Calculated properties

Calculations on the Sr<sub>2</sub>PdGa<sub>3</sub>(11-20) surface (P-6m2) (slab thickness = 4.3 Å) with HSE06 (remark: doubtful) yield a density of states within about 0.2 eV of the Fermi level of 0.389 states/eV per atom.

With TM, we obtain for the MgYPt<sub>2</sub>(110) surface (P4/mmm) (slab thickness = 4.9 Å) a density of states within about 0.2 eV of the Fermi level of 0.431 states/eV per atom.